{"formula": "Ti₃Ga", "sg": "Pm3̄n, #223", "xc": "GGA-PBEsol", "electrical resistivity at 300 K [μΩ cm]": 67.5}
{"formula": "SiWO₅", "sg": "C2/c, #15", "xc": "r²SCAN+D3(BJ)", "atomic volume [Å3/atom]": 12.3}
{"formula": "NaH", "sg": "P6₃/mmc, #194", "xc": "HSE", "computed band gap Eg [eV]": 3.42}
{"formula": "Sr₂Rh", "sg": "Fm3̄m, #225", "xc": "GGA-PBEsol", "E_f [eV per atom]": -0.05}